Computed values

We ran vdW-DF3-opt1 on tetragonal Zr$_{4}$TaGe$_{3}$ (I4/mcm, no. 140) and found that its density of states within about 0.4 eV of the Fermi level is 0.662 states/eV per atom. When orthorhombic Ba$_{4}$YSbSe$_{8}$ (Cmmm, no. 65) is calculated with PBE0, the computed smallest direct gap is 1.018 eV. We ran PET-MAD-S 1.6 (machine-learned potential) on orthorhombic Au$_{6}$GaBi (Pmm2, no. 25) (remark: doubtful: it relaxed to a cell whose proportions differ from the given one's by over 8%) and found that its shear modulus (Hill average) is 13.07 GPa, its Young's modulus (Hill average) is 37.47 GPa, its Poisson's ratio (Hill average) is 0.433, its longitudinal speed of sound in a polycrystal is 2.697 km/s, its transverse speed of sound in a polycrystal is 0.925 km/s and its elastic Debye temperature is 115.7 K. We ran GGA-PBEsol on tetragonal Hf$_{5}$Zn$_{4}$Al (P4/mmm, no. 123) and found that its volume is 18 Å³ per atom. When monoclinic Sc$_{8}$C$_{2}$N$_{2}$Se$_{3}$S (C2/m, no. 12) (under biaxial strain of -1.5% in the (001) plane) is calculated with MS0, the computed band gap is 0.0 eV. When monoclinic ordered Ge$_{1.25}$Si$_{1.75}$C (Pm, no. 6) ([001] axis strained by +2%, remaining dimensions unchanged) is calculated with r²SCAN, the computed band gap is 0.0 eV. We ran MACE-MPA-0 (machine-learned potential) on hexagonal CaHgPH (P6$_{3}$mc, no. 186) and found that its volume is 19 Å³ per atom. We ran GGA-PBEsol on Sr2CaO2I2 (C2/m) and found that its mean electron effective mass is 0.38 electron masses. We ran r²SCAN on tetragonal GaAl$_{4}$As$_{2}$Sb$_{3}$ (I$\bar{4}$m2, no. 119) (-1.5% (001) biaxial strain, out-of-plane dimension fixed) (remark: doubtful) and found that its mean electron effective mass is 0.28 electron masses. When monoclinic C$_{5}$H$_{5}$I$_{3}$GaN (P2$_{1}$/c, no. 14) is calculated with r2SCAN+D3(BJ), the formation energy is -0.3 eV per atom. When C8H6N2O2Te4 (P-1) (at 1.5 GPa) is calculated with r2SCAN+D3(BJ), the density of states within about 0.4 eV of the Fermi level is 0.069 states/eV per atom. We ran HSE on trigonal V$_{6}$O (P$\bar{3}$1m, no. 162) and found that its density of states within about 0.2 eV of the Fermi level is 0.925 states/eV per atom. When tetragonal NiAu$_{3}$In (I4mm, no. 107) is calculated with GGA-PBEsol, the volume is 16 Å³ per atom. We ran r²SCAN on orthorhombic Nb$_{2}$CoAl$_{3}$ (Cmmm, no. 65) (remark: doubtful) and found that its formation energy is -0.3 eV per atom. When tetragonal BaTa$_{4}$O$_{6}$ (P4/mmm, no. 123) is calculated with SCAN+rVV10, the density of states within about 0.4 eV of the Fermi level is 0.181 states/eV per atom. We ran GGA-PBEsol on orthorhombic MoRu$_{6}$Co (Cmm2, no. 35) (under uniaxial strain of +0.8% in the [010] direction) and found that its density of states within about 0.2 eV of the Fermi level is 0.968 states/eV per atom, its energy relative to the unstrained cell is 1.348 meV/atom and its uniaxial stress, positive in tension is 4.195 GPa. We ran PBEsol+SOC on WPt5 (P4/mmm) (at 16 GPa) and found that its density of states within about 0.2 eV of the Fermi level is 1.035 states/eV per atom. We ran r2SCAN+rVV10 on tetragonal FeMoS$_{4}$Cl (P4/nmm, no. 129) and found that its formation energy is -0.5 eV per atom. When hexagonal MoFe$_{7}$ (P$\bar{6}$m2, no. 187) is calculated with AM05, the density of states within about 0.2 eV of the Fermi level is 1.097 states/eV per atom, the spin polarisation near the Fermi level is -13.12 % and the largest spin moment on one atom is 1.003 μB. We ran MACE-MPA-0 (machine-learned potential) on tetragonal VPd$_{7}$Ge$_{2}$ (I4/mmm, no. 139) and found that its formation energy is -0.4 eV per atom. We ran AM05 on trigonal Ni$_{2}$Cu (P$\bar{3}$m1, no. 164) (under biaxial strain of +1.5% in the (0001) plane) and found that its volume is 11 Å³ per atom. We ran HSE on monoclinic La$_{2}$YCu$_{3}$O$_{6}$ (C2/m, no. 12) (under biaxial strain of +3% in the (001) plane) and found that its computed band gap is 3.8 eV. We ran r2SCAN+D3(BJ) on C32H22CuN8O4S4 (P1) (at 2 GPa) and found that its net magnetic moment is 0.0 μB per atom. When tetragonal MgRuO$_{4}$ (I4$_{1}$/amd, no. 141) is calculated with SevenNet-l3i5 (machine-learned potential), the formation energy is -1.3 eV per atom. We ran HSE on triclinic Hg$_{4}$Sn$_{4}$PNAs$_{6}$ (P1, no. 1) (remark: doubtful: the k-points may have missed a band edge, or a crossing of bands) and found that its computed smallest direct gap is 0.167 eV. We ran r²SCAN on rhombohedral V$_{6}$Ru$_{7}$ (R$\bar{3}$m, no. 166) (under uniaxial strain of +0.75% in the [0001] direction) and found that its mean transverse strain is -0.273 %. We ran r²SCAN on orthorhombic TaRh$_{2}$B$_{4}$ (Immm, no. 71) (lattice parameters set to TaCo$_{2}$B$_{4}$ values) and found that its mean distance to the nearest neighbour is 1.935 Å and its mean distance from the Rh site to its 7 nearest neighbours is 2.178 Å. We ran r²SCAN on orthorhombic RuCuAl (Imma, no. 74) (under uniaxial strain of +1% in the [001] direction) and found that its density of states within about 0.2 eV of the Fermi level is 0.534 states/eV per atom, its spin polarisation near the Fermi level is -27.92 %, its largest spin moment on one atom is 0.999 μB, its energy relative to the unstrained cell is 1.031 meV/atom and its uniaxial stress, positive in tension is 2.571 GPa. When NaYIn2Br6 (R3) is calculated with GGA-PBEsol, the computed band gap is 3.1 eV. When tetragonal KAlTe$_{2}$ (P4$_{2}$/m, no. 84) (under biaxial strain of -3% in the (001) plane) is calculated with HSE, the computed smallest direct gap is 3.033 eV, the hole mass (harmonic mean over directions) is 0.890 m_e, the energy relative to the unstrained cell is 3.231 meV/atom and the mean in-plane stress, positive in tension is -0.397 GPa. We ran EV93 on Ca3CdS4 (Pmmm) (remark: doubtful) and found that its hole mass (harmonic mean over directions) is 1.614 m_e. When tetragonal Ba$_{4}$In (I4/m, no. 87) is calculated with GGA-PBEsol, the density of states within about 0.2 eV of the Fermi level is 1.038 states/eV per atom, the shear modulus (Hill average) is 7.99 GPa, the Young's modulus (Hill average) is 19.60 GPa, the elastic constant C11 is 16.95 GPa, the elastic constant C12 is 7.72 GPa and the elastic constant C13 is 8.15 GPa.